CuGeAs2 [I-42d], (001) surface; r2SCAN; surface energy γ 0.73 J/m2
TaPd12Sn3 [P4/mmm], (114) surface; RPBE; surface energy γ 1.06 J/m2